## Mn substituting for Si at the (112)[1-10] symmetric tilt grain boundary in C11b MoSi2, one solute atom per 0.82 nm²
RPBE results
remark: not checked against measurements
effect of solute on work of separation, per solute atom, Rice-Wang (positive = cohesion-enhancing, negative = embrittling), ground-state solute site on either fracture surface: 0.21 eV

## pristine surface of amorphous InGaZnO₄, C atom (in CH3; bonded to 3 H, and to O of the surface) of reacted AlMe2Cl (split into CH3AlCl (on O) and CH3 (on O)), θ = 0.86 nm⁻²
PBEsol ΔSCF on r²SCAN+rVV10 geometries results
remark: its lab check passed, but had no case like this; one small patch, and a learned potential made the glass; other products may be lower
C 1s binding energy (referenced to the vacuum level of the adsorbate-free surface, calibrated to one measured line): 292.40 eV